Calculated properties

formula, symmetry, system, method, remark, result
Al(dmap)(CH3)2 adsorbed on Al-terminated Ni2Al3(10-11), -, dmap: 1-dimethylamino-2-propoxide, detailed balance with unit sticking on r2SCAN+rVV10//rev-vdW-DF2, the same calculation in rev-vdW-DF2 missed its lab check on binding energies, log10 of the desorption rate constant in s⁻¹ at 200 °C 1.6; log10 of the desorption rate constant in s⁻¹ at 300 °C 4.5; log10 of the desorption rate constant in s⁻¹ at 400 °C 6.5
bare Ni(111) surface, -, "ordered monolayer of the carboxylic acid C9H18O2 (R-COOH → RCOO* + ½ H2, R = octyl)", BEEF-vdW on rev-vdW-DF2 geometries, "not checked against measurements; a small difference, which magnifies errors", differential reaction energy per molecule from 3.85 to 4.81 molecules/nm² (negative = favorable) -1.1 eV; differential reaction energy per molecule from 4.81 to 5.50 molecules/nm² (negative = favorable) 0.8 eV
H-terminated Si0.5Ge0.5(100)-(2×1) with one H per dimer atom, -, "etch step (*Ge)2(*GeH)SiH + HCl(g) → (*Ge)(*GeH)SiHCl + *GeH (HCl breaking the Si-Ge back bond), attack on the 2.38 Å bond of the Si with pre-reaction bonds to H (1.49 Å) and Ge (2.38, 2.39, 2.45 Å), in a cell of 1.22 nm²", r2SCAN+rVV10, one random arrangement of the alloy, Si–Cl distance of the newly created bond at the product geometry 2.08 Å; Ge–H distance of the newly created bond at the product geometry 1.54 Å
bare AlN(10-10) surface, -, "ordered monolayer of the amine C18H39N (R-NH2 → RNH2*, R = octadecyl), areal density 3.24 nm⁻², 1-molecule supercell", rev-vdW-DF2, "protons moved, so the layer isn't quite the equation's product", tail gauche bond count 0 per cell; mean number of adsorbate–substrate bonds 1 per molecule; molecule–substrate bond length d(N–Al) 1.84 Å
amorphous HfO2 on amorphous InGa3Zn2O8, -, O atom (bonded to 1 O at 1.46 Å and 3 Hf at 2.11 to 2.28 Å; 3.6 Å from the defect's centre; 3.8 Å into the amorphous HfO2 from the interface) at an O vacancy with added 2 F (charge +2; 1.5 Å into the amorphous HfO2 from the interface) in a stack, HSE06 ΔSCF, atoms' shifts narrowly missed their lab check; one small model of the interface; includes a wider rearrangement of the stack, O 1s core-level shift relative to the same atom in the defect-free structure 3.34 eV
bare MgO(100) surface, -, "ligand transfer O* + SOF2 → O-SOF* + F*, which hands F to a top Mg atom (originally bonded to 5 O), surface unit cell of 1.41 nm²", RPBE//r2SCAN+rVV10, not checked against measurements; its electronic state is in doubt; other bonds change too; the saddle may be that of another motion, reverse reaction barrier 0.90 eV
gas-phase reaction SiBr4 + CH3C(O)OH → SiBr3OC(CH3)(O) + HBr, -, -, transition-state theory with Eckart tunneling on PW6B95-D3(BJ)//ωB97X-D3(BJ), "the same calculation in ωB97M-V missed its lab check on rates; part of the path wasn't followed, so the barrier may be higher", log10 of the high-pressure-limit rate constant (cm³ molecule⁻¹ s⁻¹) at 100 °C -23.3; log10 of the high-pressure-limit rate constant (cm³ molecule⁻¹ s⁻¹) at 200 °C -21.6; log10 of the high-pressure-limit rate constant (cm³ molecule⁻¹ s⁻¹) at 300 °C -20.4; log10 of the high-pressure-limit rate constant (cm³ molecule⁻¹ s⁻¹) at 400 °C -19.6
gas-phase ligand exchange Al(CH3)2Cl + Si(CH3)3(N(CH3)2) → Al(N(CH3)2)(CH3)2 + SiCl(CH3)3, -, -, transition-state theory with Eckart tunneling on PW6B95-D3(BJ)//ωB97X-D3(BJ), not checked against measurements, log10 of the high-pressure-limit rate constant (cm³ molecule⁻¹ s⁻¹) at 100 °C -21.4; log10 of the high-pressure-limit rate constant (cm³ molecule⁻¹ s⁻¹) at 200 °C -20.4; log10 of the high-pressure-limit rate constant (cm³ molecule⁻¹ s⁻¹) at 300 °C -19.8; log10 of the high-pressure-limit rate constant (cm³ molecule⁻¹ s⁻¹) at 400 °C -19.3
gaseous AlMeI, -, name: iodo(methyl)aluminium, binary-encounter-Bethe (BEB) theory on G0W0 levels//ωB97X-D3(BJ), not checked against measurements, electron collisional ionisation rate coefficient in a Maxwellian plasma with kT_e = 2 eV 8.6e-16 m³/s; electron collisional ionisation rate coefficient in a Maxwellian plasma with kT_e = 3 eV 5.4e-15 m³/s; electron collisional ionisation rate coefficient in a Maxwellian plasma with kT_e = 5 eV 2.8e-14 m³/s; electron collisional ionisation rate coefficient in a Maxwellian plasma with kT_e = 10 eV 1.2e-13 m³/s
zircon-type HfSiO4, -, "defect pair of substitutional Al on the Si site and substitutional Al on the Si site, charge -1, spin 1/2, about Cs symmetry, nucleus: Hf with 8 O at 2.09 to 2.33 Å, 2.33 Å from the atom with the most spin", hybrid DFT (HSE06), this charge is never the stable one; the isotropic part lacks core polarization, ¹⁷⁷Hf principal hyperfine coupling constant (smallest in magnitude) -9.90 MHz; hafnium-177 hyperfine interaction tensor eigenvalue with the middle absolute value -10.2 MHz; largest-magnitude principal value of the ¹⁷⁷Hf hyperfine tensor -11.6 MHz
hydroxylated anatase TiO2(001) surface (4.7 terminal OH/nm²), -, "surface Ti atom (bonded to 5 O, and to O of the adsorbate; 1.5 Å below the adsorbate-free surface's top heavy atom) beside the adsorbed product of the step O-TiBr3* + H2O → O-TiBr2(OH)* + HBr (earlier: TiBr4 binds at O-H and loses Br as HBr), θ = 0.78 nm⁻²", r2SCAN ΔSCF on r2SCAN+rVV10 geometries, "its lab check passed, but had no case like this; the real surface's full reconstruction is left out; the product may have lower forms; less sure for a transition metal in a compound", "Ti 2p3/2 core-level shift excluding final-state screening, relative to the same line of the substrate -0.02 eV"
wurtzite AlN co-doped with Mg (8.33% of cation sites) and Zr (8.33% of cation sites), -, "(0001) layer, +1% biaxial strain, one quasi-random Al40Mg4Zr4N48 structure, lowest polarization-inversion path found with no constraint on the path, 48 formula units", HSE06 on r2SCAN+rVV10 geometries, not checked against measurements, polarization switching barrier 72.9 meV per formula unit
the gas-phase silylation MoBr4 + SiH2Cl2 → Mo(SiHCl2)Br3 + HBr, -, -, transition-state theory with Eckart tunneling on ωB97M-V//ωB97X-D3(BJ) (ωB97X-V for some structures), not checked against measurements, log10 of the per-collision reaction probability at 100 °C in the high-pressure limit -23.9; log10 of the per-collision reaction probability at 200 °C in the high-pressure limit -19.8; log10 of the per-collision reaction probability at 300 °C in the high-pressure limit -17.1; log10 of the per-collision reaction probability at 400 °C in the high-pressure limit -15.2
GaAl3P4, P-43m, "vanadium (V, which isn't a vacancy) on Al's site, an ordered alloy", hybrid DFT (HSE06), a charge may not be stable; this method missed its lab check, highest thermodynamically stable charge state 1 e
fluorinated monoclinic HfO2(-111) surface (18.3 F/nm²), -, "N atom (bonded to 2 C and Hf; one of 3 alike) of intact adsorbed Hf(NEtMe)4, θ = 0.76 nm⁻²", PBEsol ΔSCF on r2SCAN+rVV10 geometries, "its lab check passed, but had no case like this; the surface is metastable, as it has a lower form; a bond of the surface opens", "N 1s core-level binding energy (CLBE, from the surface's pre-adsorption vacuum level, aligned to one measured peak) 403.84 eV"
Pt(111) clean surface, -, "reaction TaCl5 → TaCl4* + Cl* (dissociative adsorption), surface cell area 1.07 nm²", RPBE//r2SCAN+rVV10, not checked against measurements; its electronic state is in doubt, "adsorption energy before reaction (negative if bound) 0.46 eV; reaction energy with the separated reactants as the zero of energy, to the product 0.08 eV"
"reconstructed amorphous SiO2 with free OH, plus 5.5 HF per nm²", -, "recoil ejection of HF from the surface, 1.45 nm² cell at 0 K, HF (no covalent bonds to the surface, F 2.78 Å under the highest atom) kicked as a whole along the outward normal", r2SCAN molecular dynamics, "not checked against measurements; may be off, as the trajectory didn't conserve energy well; a learned potential made the glass; the threshold for a recoil of one of its atoms alone could be quite different", threshold recoil energy 1.09 eV; recoil threshold in units of the frozen-atom removal energy 1.45
Ti, "P63/mmc, hexagonal", P–vacancy complex, DFT (r2SCAN), not checked against measurements, common logarithm of the vacancy content per matrix atom that puts half of the P in P–vacancy complexes at 100 °C -41.1; common logarithm of the vacancy content per matrix atom that puts half of the P in P–vacancy complexes at 400 °C -23.1; common logarithm of the vacancy content per matrix atom that puts half of the P in P–vacancy complexes at 800 °C -14.8
am-In2O3, -, "In atom (bonded to 6 O; 3.77 Å from the defect) at interstitial H (charge +1; as a hydroxyl; nearest metals In at 2.5 Å, In at 2.6 Å, In at 2.7 Å, In at 2.8 Å and In at 3.0 Å)", LAK on r2SCAN geometries, "such values missed their lab check, which had only other elements; a learned potential made the glass", C_Q (e²qQ/h) of ¹¹⁵In 137 MHz
gas-phase abstraction Rh(EtCp)(chd) + OH → Rh(cyclo[C(CH2CH2)CHCHCHCH])(chd) + H2O, -, "chd: 1,3-cyclohexadiene", ωB97M-V//ωB97X-D3(BJ), this method missed its lab check on transition metals' reaction enthalpies, ΔH_rxn at 298 K -67.8 kJ/mol; free enthalpy of reaction Δ_rG at 100 °C and 1 bar -72.8 kJ/mol; free enthalpy of reaction Δ_rG at 200 °C and 1 bar -74.4 kJ/mol; free enthalpy of reaction Δ_rG at 300 °C and 1 bar -76.1 kJ/mol; free enthalpy of reaction Δ_rG at 400 °C and 1 bar -77.9 kJ/mol
GaN, -, "defect pair of a Ga monovacancy and substitutional Al on the Ga site, defect charge -1, C1 point symmetry", HSE06 at r2SCAN's lattice, -, smallest bond length r(Al–N) at the defect centre 1.808 Å
Langmuir–Hinshelwood step cyclo[CCHCH(O)CHCH](a) + O(a) → cyclo[CCCHCH(O)CH](a) + OH(a) over Ir(100), -, -, optB88-vdW//rev-vdW-DF2, the same calculation in rev-vdW-DF2 missed its lab check, reaction barrier referenced to the separately adsorbed reactants 1.25 eV
"In-Ga-Zn oxide (amorphous, 3:1:2 metal atomic ratio)", -, "Ga atom (bonded to 4 O; 2.96 Å from the defect) at an O vacancy holding one H (charge -1; as H on metal; the missing O was bonded to 1 In and 2 Zn; nearest metals Zn at 1.8 Å, In at 1.9 Å, Zn at 1.9 Å, In at 3.1 Å and Ga at 3.5 Å)", HSE06 on r2SCAN geometries, "such values missed their lab check; a learned potential made the glass; it may ionize in a larger cell; metals trap two of the electrons, and in HSE06 such forms are almost never as stable as charge +1", ⁷¹Ga QCC (C_Q) 6.3 MHz
bare RuAl(110) surface, -, "surface Ru atom (bonded to 6 Al and 4 Ru, and to Mg of the adsorbate; level with the adsorbate-free surface's top heavy atom; one of 2 alike) beside intact adsorbed MgCp2, θ = 1.00 nm⁻²", r2SCAN ΔSCF on r2SCAN+rVV10 geometries, "its lab check passed, but had no case like this; partly dissociated, with a bond stretched by over 18%; at best metastable, as a reacted form is lower", "ruthenium 3d5/2 core-electron binding energy shift (ΔCEBE) from the same level in the substrate -0.11 eV; Ru 3d5/2 core-level shift excluding final-state screening, relative to the same line of the substrate -0.03 eV; final-state term of ΔE_B(Ru 3d5/2) relative to the substrate peak -0.08 eV"